Relaxed structures from a DFT study of atomic H adsorbed on Al/Rh-terminated RhAl(110) precovered with 13.8 F per nm²

They can include metastable forms and reference structures, such as a clean host or a free molecule. Learned potentials proposed many of the starting structures, and made any amorphous part.

A slab (Al32F14HRh32), relaxed in rev-vdW-DF2 with the first 32 atoms held:
79
Lattice="10.3569 0 0 -3.4523 9.7646 0 0 0 22.5" pbc="T T F"
Rh 0.863 1.221 6
Al 3.452 1.221 6
Rh 6.042 1.221 6
Al 8.631 1.221 6
Al 0 3.662 6
Rh 2.589 3.662 6
Al 5.178 3.662 6
Rh 7.768 3.662 6
Rh -0.863 6.103 6
Al 1.726 6.103 6
Rh 4.315 6.103 6
Al 6.905 6.103 6
Al -1.726 8.544 6
Rh 0.863 8.544 6
Al 3.452 8.544 6
Rh 6.042 8.544 6
Al 0 0 8.114
Rh 2.589 0 8.114
Al 5.178 0 8.114
Rh 7.768 0 8.114
Rh -0.863 2.441 8.114
Al 1.726 2.441 8.114
Rh 4.315 2.441 8.114
Al 6.905 2.441 8.114
Al -1.726 4.882 8.114
Rh 0.863 4.882 8.114
Al 3.452 4.882 8.114
Rh 6.042 4.882 8.114
Rh -2.589 7.324 8.114
Al 0 7.324 8.114
Rh 2.589 7.324 8.114
Al 5.179 7.324 8.114
Rh 0.867 1.207 10.151
Al 3.463 1.23 10.22
Rh 6.039 1.238 10.16
Al 8.637 1.189 10.205
Rh 7.783 3.65 10.171
Al 0.007 3.676 10.188
Rh 2.607 3.667 10.212
Rh -0.839 6.101 10.18
Al 1.747 6.123 10.215
Rh 4.333 6.101 10.233
Al 6.938 6.07 10.178
Rh 6.02 8.532 10.23
Rh 0.831 8.557 10.173
Al 3.402 8.559 10.209
Al 5.172 3.654 10.273
Al -1.749 8.534 10.273
Rh 2.518 0.104 12.139
Rh 7.638 0.065 12.138
Rh -0.663 2.379 12.089
Rh 0.85 4.883 12.101
Rh 6.128 4.877 12.211
Rh 7.672 7.229 12.171
Rh 2.493 7.406 12.153
Rh 4.431 2.322 12.268
Al 7.109 2.513 12.403
Al 3.463 4.814 12.473
Al 5.055 7.322 12.538
Al -0.116 7.365 12.518
Al 6.865 9.703 12.704
H 5.48 3.459 13.122
F 4.352 6 13.704
F 2.374 4.104 13.794
F 5.666 8.525 13.798
Al 1.191 2.462 13.851
F -0.317 5.786 13.941
F 8.087 3.11 13.98
F 7.588 5.571 14.015
F 5.418 0.723 14.129
F 0.096 8.38 14.135
F 2.684 1.689 14.22
F 0.302 0.829 14.301
F 2.639 7.885 14.491
Al -1.456 4.598 14.715
F 0.097 3.441 14.872
Al 1.518 9.078 14.968
F -1.667 4.744 16.344
F 1.195 9.239 16.57

A slab (Al32F14HRh32), relaxed in rev-vdW-DF2 with the first 32 atoms held:
79
Lattice="10.3569 0 0 -3.4523 9.7646 0 0 0 22.5" pbc="T T F"
Rh 0.863 1.221 6
Al 3.452 1.221 6
Rh 6.042 1.221 6
Al 8.631 1.221 6
Al 0 3.662 6
Rh 2.589 3.662 6
Al 5.178 3.662 6
Rh 7.768 3.662 6
Rh -0.863 6.103 6
Al 1.726 6.103 6
Rh 4.315 6.103 6
Al 6.905 6.103 6
Al -1.726 8.544 6
Rh 0.863 8.544 6
Al 3.452 8.544 6
Rh 6.042 8.544 6
Al 0 0 8.114
Rh 2.589 0 8.114
Al 5.178 0 8.114
Rh 7.768 0 8.114
Rh -0.863 2.441 8.114
Al 1.726 2.441 8.114
Rh 4.315 2.441 8.114
Al 6.905 2.441 8.114
Al -1.726 4.882 8.114
Rh 0.863 4.882 8.114
Al 3.452 4.882 8.114
Rh 6.042 4.882 8.114
Rh -2.589 7.324 8.114
Al 0 7.324 8.114
Rh 2.589 7.324 8.114
Al 5.179 7.324 8.114
Rh 2.583 3.659 10.141
Rh 7.762 3.663 10.15
Al -1.72 8.546 10.148
Rh 0.809 1.222 10.207
Al 3.418 1.241 10.242
Rh 5.988 1.227 10.209
Al 8.587 1.233 10.244
Al -0.005 3.656 10.168
Al 5.172 3.663 10.189
Rh -0.815 6.099 10.204
Al 1.755 6.079 10.231
Rh 4.369 6.104 10.191
Al 6.944 6.078 10.249
Rh 0.895 8.522 10.219
Al 3.455 8.536 10.156
Rh 6.059 8.535 10.2
Rh 4.242 2.533 12.137
Rh 9.449 2.523 12.123
Rh 0.857 4.788 12.122
Rh 6.034 4.829 12.123
Rh -2.459 7.299 12.131
Rh -0.919 9.748 12.117
Rh 4.259 9.712 12.125
Rh 2.746 7.245 12.184
Al 5.134 0.145 12.559
Al 10.305 0.132 12.553
H 2.409 5.608 12.593
Al 0.078 7.278 12.57
Al 5.305 7.262 12.618
F 6.701 3.454 13.729
F 1.067 8.521 13.654
F 6.352 8.487 13.675
Al 2.094 1.804 13.819
Al 7.286 1.822 13.787
F 1.536 3.438 13.784
F -1.198 4.022 13.791
F 4.041 4.056 13.926
Al -1.923 5.589 13.9
F 0.454 1.058 14.079
F 5.643 1.074 14.075
Al 3.393 5.62 14.184
F -0.336 6.457 14.179
F 4.895 6.554 14.316
F 8.169 1.466 15.146
F 2.994 1.412 15.158
F 7.495 5.847 15.239
F 2.38 5.889 15.452

A slab (Al32F14HRh32), relaxed in rev-vdW-DF2 with the first 32 atoms held:
79
Lattice="10.3569 0 0 -3.4523 9.7646 0 0 0 22.5" pbc="T T F"
Rh 0.863 1.221 6
Al 3.452 1.221 6
Rh 6.042 1.221 6
Al 8.631 1.221 6
Al 0 3.662 6
Rh 2.589 3.662 6
Al 5.178 3.662 6
Rh 7.768 3.662 6
Rh -0.863 6.103 6
Al 1.726 6.103 6
Rh 4.315 6.103 6
Al 6.905 6.103 6
Al -1.726 8.544 6
Rh 0.863 8.544 6
Al 3.452 8.544 6
Rh 6.042 8.544 6
Al 0 0 8.114
Rh 2.589 0 8.114
Al 5.178 0 8.114
Rh 7.768 0 8.114
Rh -0.863 2.441 8.114
Al 1.726 2.441 8.114
Rh 4.315 2.441 8.114
Al 6.905 2.441 8.114
Al -1.726 4.882 8.114
Rh 0.863 4.882 8.114
Al 3.452 4.882 8.114
Rh 6.042 4.882 8.114
Rh -2.589 7.324 8.114
Al 0 7.324 8.114
Rh 2.589 7.324 8.114
Al 5.179 7.324 8.114
Rh 0.853 1.209 10.196
Al 3.45 1.233 10.207
Rh 6.027 1.227 10.155
Al 8.632 1.213 10.197
Rh 7.78 3.647 10.182
Al 0.008 3.673 10.188
Rh 2.631 3.661 10.219
Rh -0.844 6.115 10.171
Al 1.756 6.119 10.192
Rh 4.341 6.096 10.23
Al 6.937 6.059 10.192
Rh 0.834 8.546 10.17
Rh 6.041 8.528 10.218
Al 3.423 8.554 10.171
Al 5.185 3.637 10.281
Al -1.741 8.524 10.257
Rh 2.587 0.049 12.137
Rh 7.649 0.062 12.073
Rh -0.859 2.49 12.101
Rh 0.905 4.854 12.084
Rh 2.578 7.386 12.117
Rh 6.087 4.833 12.232
Rh 7.717 7.207 12.165
Rh 4.457 2.209 12.277
Al -0.034 7.325 12.533
Al 5.179 7.429 12.54
Al -3.432 9.759 12.527
Al 3.468 4.903 12.57
Al 6.986 2.45 12.769
H 5.287 3.526 13.159
Al 1.347 2.991 13.736
F 4.401 6.286 13.739
F 0.449 8.704 13.725
F 2.624 1.823 13.835
F 5.88 8.716 13.75
F 0.239 1.314 13.858
F 8.251 3.503 13.938
F -0.151 6.121 14.039
F 2.727 4.272 14.133
F 7.743 5.946 14.114
Al 5.274 0.325 14.21
F 2.907 8.75 14.193
F 6.67 1.566 14.354
Al -1.331 4.921 14.776
F 0.223 3.748 14.891
F 4.465 0.725 15.599
F -1.532 5.003 16.409

A slab (Al32F14HRh32), relaxed in rev-vdW-DF2 with the first 32 atoms held:
79
Lattice="10.3569 0 0 -3.4523 9.7646 0 0 0 22.5" pbc="T T F"
Rh 0.863 1.221 6
Al 3.452 1.221 6
Rh 6.042 1.221 6
Al 8.631 1.221 6
Al 0 3.662 6
Rh 2.589 3.662 6
Al 5.178 3.662 6
Rh 7.768 3.662 6
Rh -0.863 6.103 6
Al 1.726 6.103 6
Rh 4.315 6.103 6
Al 6.905 6.103 6
Al -1.726 8.544 6
Rh 0.863 8.544 6
Al 3.452 8.544 6
Rh 6.042 8.544 6
Al 0 0 8.114
Rh 2.589 0 8.114
Al 5.178 0 8.114
Rh 7.768 0 8.114
Rh -0.863 2.441 8.114
Al 1.726 2.441 8.114
Rh 4.315 2.441 8.114
Al 6.905 2.441 8.114
Al -1.726 4.882 8.114
Rh 0.863 4.882 8.114
Al 3.452 4.882 8.114
Rh 6.042 4.882 8.114
Rh -2.589 7.324 8.114
Al 0 7.324 8.114
Rh 2.589 7.324 8.114
Al 5.179 7.324 8.114
Rh 0.807 1.216 10.218
Al 3.415 1.249 10.245
Rh 5.997 1.217 10.199
Al 8.604 1.247 10.241
Al -0.007 3.669 10.197
Rh 2.579 3.664 10.152
Al 5.171 3.659 10.178
Rh 7.764 3.66 10.155
Rh -0.83 6.12 10.179
Al 1.758 6.089 10.241
Rh 4.362 6.109 10.202
Rh 0.858 8.545 10.204
Al 3.456 8.548 10.15
Rh 6.048 8.532 10.186
Al -1.723 8.559 10.152
Al 6.938 6.069 10.257
Rh 2.511 0.032 12.136
Rh 7.647 0.053 12.114
Rh -0.875 2.495 12.138
Rh 4.299 2.511 12.123
Rh 0.917 4.824 12.127
Rh 6.009 4.82 12.11
Rh 2.696 7.32 12.119
Rh -2.558 7.404 12.193
Al 0.015 7.228 12.542
Al 5.105 0.103 12.57
Al 5.272 7.253 12.641
Al 6.834 9.751 12.675
F 8.794 4.046 13.559
F 0.872 8.505 13.638
F 3.661 3.909 13.743
F 5.496 8.796 13.73
F 1.176 3.265 13.771
F 6.366 3.357 13.774
H -2.559 7.63 13.796
Al 1.999 1.752 13.897
Al 7.186 1.844 13.855
Al 3.189 5.571 13.851
Al 8.319 5.682 13.961
F -0.309 6.247 14.089
F 0.471 0.79 14.227
F 5.675 0.866 14.164
F 4.833 6.288 14.175
F 8.203 1.639 15.144
F 2.984 1.506 15.205
F 2.261 5.891 15.185
F 7.553 5.651 15.426

A slab (Al32F14Rh32), relaxed in rev-vdW-DF2 with the first 32 atoms held:
78
Lattice="10.3569 0 0 -3.4523 9.7646 0 0 0 22.5" pbc="T T F"
Rh 0.863 1.221 6
Al 3.452 1.221 6
Rh 6.042 1.221 6
Al 8.631 1.221 6
Al 0 3.662 6
Rh 2.589 3.662 6
Al 5.178 3.662 6
Rh 7.768 3.662 6
Rh -0.863 6.103 6
Al 1.726 6.103 6
Rh 4.315 6.103 6
Al 6.905 6.103 6
Al -1.726 8.544 6
Rh 0.863 8.544 6
Al 3.452 8.544 6
Rh 6.042 8.544 6
Al 0 0 8.114
Rh 2.589 0 8.114
Al 5.178 0 8.114
Rh 7.768 0 8.114
Rh -0.863 2.441 8.114
Al 1.726 2.441 8.114
Rh 4.315 2.441 8.114
Al 6.905 2.441 8.114
Al -1.726 4.882 8.114
Rh 0.863 4.882 8.114
Al 3.452 4.882 8.114
Rh 6.042 4.882 8.114
Rh -2.589 7.324 8.114
Al 0 7.324 8.114
Rh 2.589 7.324 8.114
Al 5.179 7.324 8.114
Al -1.726 8.544 10.139
Al 3.453 8.544 10.14
Rh 0.809 1.221 10.207
Al 3.411 1.242 10.245
Rh 5.988 1.221 10.207
Al 8.59 1.242 10.245
Al 0 3.663 10.183
Rh 2.589 3.662 10.151
Al 5.178 3.663 10.183
Rh 7.768 3.662 10.151
Rh -0.811 6.103 10.207
Al 1.766 6.08 10.246
Rh 4.367 6.103 10.207
Al 6.944 6.08 10.246
Rh 0.867 8.542 10.196
Rh 6.045 8.542 10.196
Rh -0.882 2.506 12.129
Rh 4.297 2.505 12.129
Rh 0.882 4.816 12.128
Rh 6.06 4.817 12.128
Rh -2.5 7.334 12.121
Rh 2.68 7.332 12.121
Rh -0.934 9.738 12.118
Rh 4.242 9.74 12.118
Al 5.115 0.106 12.579
Al 10.293 0.106 12.578
Al 0.07 7.219 12.584
Al 5.248 7.218 12.585
F 0.931 8.512 13.674
F 6.098 8.518 13.674
Al 2.096 1.795 13.824
Al 7.272 1.794 13.825
F 1.377 3.368 13.752
F 6.556 3.369 13.753
F -1.34 3.965 13.757
F 3.838 3.963 13.759
Al 3.117 5.535 13.841
Al 8.293 5.535 13.841
F 0.518 0.923 14.129
F 5.694 0.924 14.131
F -0.49 6.412 14.149
F 4.691 6.41 14.151
F 3.037 1.493 15.154
F 8.215 1.493 15.153
F 2.166 5.816 15.168
F 7.345 5.817 15.169
